compound & symmetry & system & theory & remark & common logarithm of the equilibrium pair formation constant at 100 °C (pairs over the product of unbound solutes, each normalised per host atom, at infinite dilution) & common logarithm of the equilibrium pair formation constant at 400 °C (pairs over the product of unbound solutes, each normalised per host atom, at infinite dilution) \\
\hline
copper (Cu) & Fm$\bar{3}$m, No. 225 & Zn-F complex formed by replacing two Cu atoms with one Zn and one F, 108-site supercell & r²SCAN & not checked against measurements; only an order of magnitude, with no vibrational entropy & 1.7 & 1.2 \\
molybdenum (Mo) & Im$\bar{3}$m, No. 229 & Ru_Mo-N_i pair, 108-site supercell & r²SCAN & not checked against measurements; the interaction reaches far, so further shells and periodic images may matter; only an order of magnitude, with no vibrational entropy & 3.7 & 2.4 \\
ruthenium (Ru) & P6$_3$/mmc, No. 194 & W_Ru-N_i pair, 96-site supercell & PBEsol on rescaled r2SCAN geometries & not checked against measurements; only an order of magnitude, with no vibrational entropy & 5.2 & 3.2 \\